A nanosheet of monoclinic Bi3SbTe6 (Cm, #8) (1 monolayer) was studied in r²SCAN+D3(BJ), where its nearest-neighbor distance averaged over all atoms equals 3.050 Å, its vertical distance between the top and bottom atoms equals 7.524 Å, its length of lattice vector a equals 4.341 Å and its cell length b equals 7.536 Å.

A nanosheet of monoclinic ordered BiBr0.5I2.5 (Cm, #8) (2L) was studied in PBE+D3(BJ), where its nearest-neighbor distance averaged over all atoms equals 3.022 Å, its vertical distance between the top and bottom atoms equals 10.61 Å and its avg. interlayer spacing equals 6.905 Å.

tetragonal Ta2Si(101) surface (I4/mcm, #140) (slab thickness = 9.8 Å) was studied in GGA-PBE, where its nearest-neighbor distance averaged over all atoms equals 2.586 Å, its slab thickness between the outermost nuclei equals 8.255 Å and its minimum distance between any two atoms equals 2.531 Å.

tetragonal CoNi2Cu(110) surface (P4mm, #99) (slab thickness = 7.1 Å) was studied in GGA-PBE, where its nearest-neighbor distance averaged over all atoms equals 2.434 Å, its slab thickness between the outermost nuclei equals 5.372 Å and its minimum distance between any two atoms equals 2.395 Å.

Within GGA-PBEsol, the (100) surface of FeCoNi (I4mm) (4.9 Å film) is found to have a nearest-neighbor distance averaged over all atoms of 2.342 Å, a slab thickness between the outermost nuclei of 3.522 Å and a minimum distance between any two atoms of 2.264 Å.

Within GGA-PBE, alpha-Zr(11-20) surface (slab thickness = 6.5 Å) is found to have a nearest-neighbor distance averaged over all atoms of 3.052 Å, a slab thickness between the outermost nuclei of 4.535 Å and a minimum distance between any two atoms of 3.052 Å.

Within GGA-PBE, the (111) surface of antifluorite Mg2Ge (Fm-3m) (14.8 Å film) is found to have a nearest-neighbor distance averaged over all atoms of 2.750 Å, a slab thickness between the outermost nuclei of 12.60 Å and a minimum distance between any two atoms of 2.703 Å.

The (100) surface of Zr2Si (I4/mcm) (6.6 Å film) was studied in GGA-PBEsol, where its nearest-neighbor distance averaged over all atoms equals 2.696 Å, its slab thickness between the outermost nuclei equals 5.042 Å and its minimum distance between any two atoms equals 2.631 Å.